Q: What does r2SCAN+rVV10 give for K4La3NpSe8 in R-3m?
A: The specific heat capacity at constant volume cV (T = 298 K) is 0.269 kJ/(kg K).

Q: What does DFT (r2SCAN) give for YCuMgSe3 in P21/m?
A: The high-frequency relative permittivity is 7.73, the phonon contribution to the static permittivity is 9.96, the refractive index (RI) is 2.78, the birefringence δ is 0.281, the normal-incidence reflectivity from ε∞ is 0.222 and the electronic contribution to the polarizability is 21.3 Å³ per formula unit.

Q: What does DFT (r2SCAN) give for BaMnO2Se in Cmcm?
A: The mean vibrational frequency is 270 1/cm, the equivalent Debye temperature for the first phonon frequency moment is 517 K, the largest frequency gap in the phonon band structure is 57 1/cm, the ZPE is 50.2 meV per atom and the specific heat capacity at constant volume cV (T = 298 K) is 0.344 kJ/(kg K).

Q: What does r2SCAN+rVV10 give for InAl3Sb4 in P-43m (remark: without LO-TO splitting)?
A: The ω_max(Γ) is 328 1/cm.

Q: What does DFT (r2SCAN) give for Mg2AlTaN4 in Pmn21 (at 600 K)?
A: The 50% thermal conductivity accumulation frequency is 69 1/cm and the 90% thermal conductivity accumulation frequency is 234 1/cm.

Task: estimate the r2SCAN + spin-orbit coupling result for positive charge carriers (holes) in AgZnRhF6 in P-31c (remark: The holes are so heavy that they may hop rather than move in bands, which the calculation assumes).
Answer: Seebeck coefficient at 600 K and a carrier concentration of 1e+18 cm⁻³ 812 uV/K, Seebeck coefficient at 600 K and a carrier concentration of 1e+19 cm⁻³ 613 uV/K, Seebeck coefficient at 600 K and a carrier concentration of 1e+20 cm⁻³ 415 uV/K and Seebeck coefficient at 600 K and a carrier concentration of 1e+21 cm⁻³ 219 uV/K

Q: What does HSE06 + spin-orbit coupling give for electron carriers in GeO2 in Ama2?
A: The Seebeck coefficient at 600 K and a carrier concentration of 1e+18 cm⁻³ is -490 uV/K, the Seebeck coefficient at 600 K and a carrier concentration of 1e+19 cm⁻³ is -295 uV/K and the Seebeck coefficient at 600 K and a carrier concentration of 1e+20 cm⁻³ is -121 uV/K.

Q: What does DFT (r2SCAN) give for Y4Al4O11 in Pm?
A: The second-order elastic constant C46 is 1.6 GPa.

Q: What does DFT (r2SCAN) give for β-RuP4 in P-1 (at 300 K)?
A: The median mean free path (MFP) of heat-conducting phonons is 130 nm, the median speed of heat-carrying phonons is 4.4 km s⁻¹ and the median relaxation time τ of the heat carriers is 26 ps.

Q: What does r2SCAN + spin-orbit coupling give for electron carriers in HgSbAs in R3m (remark: The undoped crystal's own electrons and holes change the coefficient by 10 μV/K or more up to 10²¹ per cm³ at 300 K, up to 10²¹ at 600 K and up to 10²¹ at 900 K, and the second set's often at heavier doping and lower temperature too. Those values hang on the overlap, and on giving electrons and holes the same relaxation time. r2SCAN can close a real gap. HSE06 gives these bands no gap)?
A: The Seebeck coefficient at 900 K and a carrier concentration of 1e+18 cm⁻³ is -48 uV/K, the Seebeck coefficient at 900 K and a carrier concentration of 1e+19 cm⁻³ is -48 uV/K, the Seebeck coefficient at 900 K and a carrier concentration of 1e+20 cm⁻³ is -49 uV/K and the Seebeck coefficient at 900 K and a carrier concentration of 1e+21 cm⁻³ is -54 uV/K.

Task: estimate the HSE06 + spin-orbit coupling result for positive charge carriers (holes) in Cs4PbCl6 in R-3c (remark: The holes are so heavy that they may hop rather than move in bands, which the calculation assumes).
Answer: highest power factor normalised by the relaxation time at 300 K 5.7 ×10¹⁰ W/(m K² s), highest power factor normalised by the relaxation time at 600 K 5.0 ×10¹⁰ W/(m K² s) and highest power factor normalised by the relaxation time at 900 K 4.0 ×10¹⁰ W/(m K² s)

Q: What does DFT (r2SCAN) give for LaYZn2As2O2 in P4mm (at 300 K)?
A: The lattice thermal conductivity κL in the a direction is 6.2 W/m-K, the κ_lat (b axis) is 6.2 W/m-K and the lattice thermal conductivity along the c axis is 2.2 W/m-K.

Q: What does DFT (r2SCAN) give for Ni3FeSe4 in P-43m?
A: The theoretical bandgap is 0.00 eV.

Task: estimate the r2SCAN+U+rVV10 result for Co3MnO8 in R-3m (at 600 K).
Answer: 50% thermal conductivity accumulation frequency 127 1/cm and 90% thermal conductivity accumulation frequency 294 1/cm

Q: What does r2SCAN+U+rVV10 give for Rb3Mo2Cl9 in P63/mmc (remark: without LO-TO splitting)?
A: The ω_max(Γ) is 351 1/cm.

Q: What does DFT (r2SCAN) give for ScNbPd2Sn2 in Pmn21?
A: The square root of the a-axis mean-square displacement of Pd at 298 K is 0.071 Å, the u_rms(Pd) along b at 298 K is 0.072 Å, the r.m.s. amplitude of thermal vibration of Pd along the c-axis at T = 298 K is 0.071 Å, the square root of the a-axis mean-square displacement of Sn at 298 K is 0.072 Å, the u_rms(Sn) along b at 298 K is 0.073 Å and the r.m.s. amplitude of thermal vibration of Sn along the c-axis at T = 298 K is 0.071 Å.